We ran HSE06 on Nb4Ru2Mo3 (P-3m1) and found that its density of states within about 0.2 eV of the Fermi level is 0.424 states/eV per atom. We ran r2SCAN on Pt3AuSn8 (R-3) and found that its volume is 23.9 Å³ per atom.